Formula  Symmetry  Case  Method  Result
IrLaSbO6  P312  (11-20) surface, 5.3 Å film  DFT-r2SCAN  mean nearest-neighbor separation 1.952 angstrom; film thickness t from the outermost nuclear positions 4.482 angstrom; smallest interatomic separation 1.783 angstrom
double perovskite ReCaBa2O6  I4/m  (100) surface, 5.9 Å film  DFT-r2SCAN  mean nearest-neighbor separation 2.098 angstrom; film thickness t from the outermost nuclear positions 4.950 angstrom; smallest interatomic separation 1.785 angstrom
GaB2P3  Imm2  (100) surface, 6.7 Å film  DFT-HSE06  mean nearest-neighbor separation 2.001 angstrom; film thickness t from the outermost nuclear positions 5.590 angstrom; smallest interatomic separation 1.920 angstrom
IrPTe  Pmn21  (010) surface, 4.9 Å film  DFT-r2SCAN  mean nearest-neighbor separation 2.403 angstrom; film thickness t from the outermost nuclear positions 4.447 angstrom; smallest interatomic separation 2.338 angstrom
Rh2TaMg  P4/mmm  (110) surface, 10.7 Å film  DFT-PBEsol  mean nearest-neighbor separation 2.637 angstrom; film thickness t from the outermost nuclear positions 9.111 angstrom; smallest interatomic separation 2.510 angstrom
NbPt2  Immm  (100) surface, 7.0 Å film  DFT-r2SCAN  mean nearest-neighbor separation 2.672 angstrom; film thickness t from the outermost nuclear positions 5.478 angstrom; smallest interatomic separation 2.642 angstrom
PdRhLaSbAs  P4/nmm  (100) surface, 4.5 Å film  DFT-r2SCAN  mean nearest-neighbor separation 2.597 angstrom; film thickness t from the outermost nuclear positions 3.235 angstrom; smallest interatomic separation 2.386 angstrom
Mn2Sc2CSi2  I4/mmm  (100) surface, 5.7 Å film  DFT-r2SCAN  mean nearest-neighbor separation 2.199 angstrom; smallest interatomic separation 1.898 angstrom